1. a-HfO2 slab with 6.7 surface OH per nm², reaction [C2H5S2]* + HfCl4 → Cl* + [C2H5S2]HfCl3 at a full inhibitor layer of 1,2-ethanedithiol (bound by ethanedithiol + OH* → C2H5S2* + H2O; 3.3 per nm²), 1.19 nm² cell: r²SCAN+rVV10 (remark: not checked against measurements; one patch of a glass that a learned potential made) reaction energy (from the separated reactants to the adsorbed products) -1.21 eV